Computed values

Formula & Space group & Theory & Result \\
\hline
Sc2HfSe4 & C2/m & r2SCAN & total DOS at the Fermi energy calculated with SOC 0.20 per eV per atom \\
Cu$_{2}$Ge$_{4}$Ir$_{2}$La$_{3}$ & Immm & r2SCAN & total DOS at the Fermi energy calculated with SOC 0.55 per eV per atom \\
VRuIr2 & Ama2 & r2SCAN & total DOS at the Fermi energy calculated with SOC 0.74 per eV per atom; cohesive energy E$_{c}$ including the spin-orbit interaction 6.32 eV atom⁻¹ \\
Mn$_{4}$Pd$_{5}$Pt$_{4}$ & I4/m & r2SCAN & total DOS at the Fermi energy calculated with SOC 0.62 per eV per atom \\
HfMg & R$\bar{3}$m & r2SCAN & total DOS at the Fermi energy calculated with SOC 0.54 per eV per atom; cohesive energy E$_{c}$ including the spin-orbit interaction 3.83 eV atom⁻¹ \\
Au$_{5}$GeIn & P4/mmm & r2SCAN & total DOS at the Fermi energy calculated with SOC 0.32 per eV per atom \\
La2YIr9 & R-3m & r2SCAN & total DOS at the Fermi energy calculated with SOC 0.79 per eV per atom; cohesive energy E$_{c}$ including the spin-orbit interaction 6.35 eV atom⁻¹ \\
Ir$_{5}$MoV$_{4}$ & P4/mmm & r2SCAN & total DOS at the Fermi energy calculated with SOC 0.77 per eV per atom \\
Au$_{8}$Ni & I4/mmm & r2SCAN & total DOS at the Fermi energy calculated with SOC 0.37 per eV per atom \\
MnSe$_{4}$Te & C2/m & r²SCAN+rVV10 & total DOS at the Fermi energy calculated with SOC 0.24 per eV per atom \\
Bi$_{4}$La$_{8}$SbTe$_{3}$ & R$\bar{3}$m & r²SCAN+rVV10 & total DOS at the Fermi energy calculated with SOC 0.43 per eV per atom \\
AuLa$_{8}$Pd$_{5}$ & I$\bar{4}$ & r2SCAN & total DOS at the Fermi energy calculated with SOC 1.02 per eV per atom \\
FeRhIrGa & F-43m & r2SCAN & total DOS at the Fermi energy calculated with SOC 0.52 per eV per atom \\
ordered Cu$_{2}$Sn$_{0.5}$Ge$_{0.5}$ & Cmcm & r2SCAN & total DOS at the Fermi energy calculated with SOC 0.33 per eV per atom \\
PTe$_{5}$Y$_{6}$ & C2/m & r²SCAN+rVV10 & total DOS at the Fermi energy calculated with SOC 0.48 per eV per atom \\
IrCu5Zn6 & Cmmm & r2SCAN & total DOS at the Fermi energy calculated with SOC 0.32 per eV per atom; cohesive energy E$_{c}$ including the spin-orbit interaction 3.02 eV atom⁻¹ \\